{"compound": "tetragonal Ba3Ru2O7", "space_group": "No. 139", "system": "(001) face, O-terminated, with Ba beneath", "method": "r²SCAN", "surface energy [J/m²]": 0.44}
{"compound": "CuInTeS", "space_group": "I212121", "system": "(001) surface, ending in half a plane of Te over In", "method": "r2SCAN+rVV10", "surface energy [J/m²]": 0.57}